{"formula": "Y3Ni2Au2", "sg": "P-1, triclinic", "xc": "MACE-MPA-0 (machine-learned potential)", "mean atomic volume [Å³ per atom]": 22}
{"formula": "MoOI4", "sg": "I4/m, tetragonal", "xc": "DFT (LDA)", "mean atomic volume [Å³ per atom]": 27}
{"formula": "CaMgF4", "sg": "P4/mmm, tetragonal", "xc": "DFT-HSE06", "mean atomic volume [Å³ per atom]": 12}
{"formula": "Zn4Ge4Te3Se", "sg": "P3m1, trigonal", "xc": "MACE-MPA-0 (machine-learned potential)", "mean atomic volume [Å³ per atom]": 23}
{"formula": "Pb2SnSTe2", "sg": "P3m1, trigonal", "xc": "DFT-PBEsol", "mean atomic volume [Å³ per atom]": 30}
{"formula": "Au9CuAg2", "sg": "Cmmm", "xc": "DFT-PBEsol", "mean atomic volume [Å³ per atom]": 16}
{"formula": "Nb4AgAu3In4", "sg": "Imm2", "xc": "DFT-r2SCAN", "mean atomic volume [Å³ per atom]": 19}
{"formula": "CsTiO6I", "sg": "P312, trigonal", "xc": "DFT-HSE06", "mean atomic volume [Å³ per atom]": 18}
{"formula": "W3Al8", "sg": "C2/m, monoclinic", "xc": "DFT-PBEsol", "mean atomic volume [Å³ per atom]": 15}
{"formula": "In2Al2NAs3", "sg": "P-4m2", "xc": "DFT-PBEsol", "mean atomic volume [Å³ per atom]": 22}
{"formula": "LaLuAl2O6", "sg": "P4/mmm, tetragonal", "xc": "MACE-MPA-0 (machine-learned potential)", "mean atomic volume [Å³ per atom]": 10}
{"formula": "Cd4Se3Te", "sg": "Cm", "xc": "Stillinger-Weber (force field)", "mean atomic volume [Å³ per atom]": 29}